Calculated properties

Task: estimate the r2SCAN meta-GGA result for the (0001) face of LaRh$_3$Ga$_2$ (#191) (LaGa$_2$ termination above 3 Rh and, on the other side, 3 Rh termination above LaGa$_2$).
Answer: mean surface energy 1.92 J/m² and mean tensile surface stress averaged over directions 2.4 N/m

Q: What does r2SCAN+U give for the (101) face of Ba$_2$YFe$_3$O$_8$ (#123) (O termination above YFeO and, on the other side, O termination above BaFe)?
A: The mean surface energy is 1.17 J/m², the empty surface states below conduction bottom is 0.19 eV and the mean tensile surface stress averaged over directions is 1.5 N/m.

Q: What does r2SCAN meta-GGA give for the (101) surface of LaMnCoGe2 (I-4m2) (ending in Ge over Co and, on the other side, ending in Ge over Mn)?
A: The mean surface energy is 1.40 J/m² and the mean tensile surface stress averaged over directions is 0.6 N/m.

Task: estimate the r2SCAN meta-GGA result for the (101) face of niobium arsenide (#109) (a half layer of As termination above Nb and, on the other side, a half layer of As termination above As and Nb).
Answer: mean surface energy 2.21 J/m² and mean tensile surface stress averaged over directions 1.5 N/m

Task: estimate the r2SCAN+rVV10 result for the (010) face of Ba$_{12}$FeSi$_3$S$_{20}$ (#6) (2 Ba termination above 2 S and, on the other side, 2 Ba termination above S).
Answer: mean surface energy 0.58 J/m² and mean tensile surface stress averaged over directions 0.3 N/m

Task: estimate the r2SCAN meta-GGA result for the (101) face of SrNiGe$_3$ (#107) (a half layer of Sr termination above Ge and Ni and, on the other side, a half layer of Sr termination above Ge and Ge).
Answer: mean surface energy 0.93 J/m² and mean tensile surface stress averaged over directions 1.7 N/m

Task: estimate the r2SCAN+rVV10 result for the (001) face of VSe$_5$ (#63) (a half layer of Se termination above Se and, on the other side, a half layer of Se termination above Se and VSe).
Answer: mean surface energy 0.40 J/m² and mean tensile surface stress averaged over directions 0.4 N/m

Task: estimate the r2SCAN meta-GGA result for a (01-12)-oriented surface of Fe2MgCu3O8 (R-3m) (top layer Cu2O4, then Fe and, on the other side, top layer Fe, then CuMgO4).
Answer: mean surface energy 1.26 J/m² and mean tensile surface stress averaged over directions 3.2 N/m

Task: estimate the r2SCAN+rVV10 result for the (110) surface plane of AgCuHgSe4Sn (I-4, No. 82) (outermost layer CuSnSe2, subsurface Se and, on the other side, outermost layer Se, subsurface AgHg).
Answer: mean surface energy 0.49 J/m² and mean tensile surface stress averaged over directions 0.4 N/m

Task: estimate the r2SCAN meta-GGA result for the (0001) surface of Ti3AlC2 (P63/mmc) (ending in Ti over C and, on the other side, ending in Al over Ti).
Answer: mean surface energy 2.12 J/m² and mean tensile surface stress averaged over directions 1.3 N/m

Q: What does r2SCAN meta-GGA give for the (001) surface of Ta6MoIr (I4/mmm) (ending in MoIr over 2 Ta and, on the other side, ending in 2 Ta over 2 Ta and 2 Ta)?
A: The mean surface energy is 3.37 J/m² and the mean tensile surface stress averaged over directions is 1.0 N/m.

Q: What does r2SCAN meta-GGA give for the (10-11) surface of LiMg2RuH7 (P63/mmc) (ending in H (out of MgH2) over MgH (out of MgH2), Li (out of LiMgH3) and 2 H and, on the other side, ending in MgH3 (out of LiMgH3) over H (out of MgH2), Ru, MgH (out of MgH2) and LiMgH3)?
A: The mean surface energy is 0.68 J/m², the filled surface states above valence top is 0.34 eV and the mean tensile surface stress averaged over directions is 0.5 N/m.

Q: What does r2SCAN meta-GGA give for the (10-11) surface of Nb4SnC2P (P-6m2) (ending in Nb over C and, on the other side, ending in P over Nb and C)?
A: The mean surface energy is 1.91 J/m² and the mean tensile surface stress averaged over directions is 2.6 N/m.

Q: What does r2SCAN meta-GGA give for the (10-11) surface of Sr14Al8Ge3 (R-3) (ending in Sr2Al (out of Sr3Al2) over Al and, on the other side, ending in SrAl (out of Sr3Al2) over Al)?
A: The mean surface energy is 0.74 J/m² and the mean tensile surface stress averaged over directions is -0.1 N/m.

Q: What does r2SCAN meta-GGA give for the (100) surface of La5Ni6In11 (Cmmm) (ending in half a plane of Ni over 2 Ni and, on the other side, ending in half a plane of Ni over LaIn5)?
A: The mean surface energy is 1.05 J/m² and the mean tensile surface stress averaged over directions is 1.2 N/m.

Q: What does r2SCAN+rVV10 give for the (111) face of Ag$_2$CdSnSeS$_3$ (#8) (S termination above Sn and, on the other side, Ag termination above S)?
A: The mean surface energy is 0.53 J/m² and the mean tensile surface stress averaged over directions is 0.4 N/m.

Q: What does r2SCAN meta-GGA give for the (101) face of La$_5$Cu$_4$AuAl$_{15}$ (#107) (Al termination above Au and, on the other side, La termination above Al, Al, Cu, Al, La, Al, Al, Cu, Al, La, Al, Al, Cu, Al, La, Al, Al and Cu)?
A: The mean surface energy is 1.39 J/m² and the mean tensile surface stress averaged over directions is 1.3 N/m.

Task: estimate the r2SCAN meta-GGA result for the (10$\bar{1}$1) face of Y$_3$MgZn$_4$ (#166) (Zn termination above Mg and, on the other side, Y termination above Zn, Y, Zn and Y).
Answer: mean surface energy 1.31 J/m² and mean tensile surface stress averaged over directions 0.8 N/m

Q: What does r2SCAN meta-GGA give for the (001) face of Mg$_3$TaRh$_4$ (#47) (Mg termination above Rh and, on the other side, MgRh termination above Mg)?
A: The mean surface energy is 1.63 J/m² and the mean tensile surface stress averaged over directions is 1.0 N/m.

Task: estimate the r2SCAN meta-GGA result for the (110) face of Nb$_4$CuSi (#124) (2 Nb termination above Nb and, on the other side, Nb termination above CuSi).
Answer: mean surface energy 2.58 J/m² and mean tensile surface stress averaged over directions 1.8 N/m

Q: What does r2SCAN meta-GGA give for the (103) surface of HfZrO4 (I41md) (ending in 2 O over HfZr (out of Hf3Zr), 2 O, 2 O and 2 O and, on the other side, ending in 2 O over 2 Hf (out of Hf3Zr), 2 O, 2 O and 2 O)?
A: The mean surface energy is 1.32 J/m², the filled surface states above valence top is 1.11 eV and the mean tensile surface stress averaged over directions is 4.5 N/m.

Task: estimate the r2SCAN meta-GGA result for the (110) face of CePt$_4$In (#216) (2 Pt termination above CePt$_2$In and, on the other side, CePt$_2$In termination above 2 Pt).
Answer: mean surface energy 1.39 J/m² and mean tensile surface stress averaged over directions 1.4 N/m

Q: What does r2SCAN meta-GGA give for the (100) face of Ca$_3$Ir$_4$Si$_4$ (#217) (a half layer of Ca termination above 2 Ir)?
A: The mean surface energy is 1.56 J/m² and the mean tensile surface stress averaged over directions is 0.6 N/m.

Task: estimate the r2SCAN meta-GGA result for the (11$\bar{1}$) face of bismuth indate (#15) (O termination above BiO and, on the other side, O termination above BiO$_2$).
Answer: mean surface energy 0.89 J/m², filled surface states above valence top 0.27 eV and mean tensile surface stress averaged over directions -0.2 N/m